CsNaY₃(O₂)F₉ [Ama2], (100) face; r²SCAN+rVV10 (remark: may be polar); surface formation energy: 0.83 J/m2
CuMo₂O₇ [C2]; DFT (r2SCAN); max. atomic moment: 0.62 μ_B; magnetization: 0.00 T; ferromagnetic stabilization energy relative to the lowest competing magnetic order: -27 meV per magnetic atom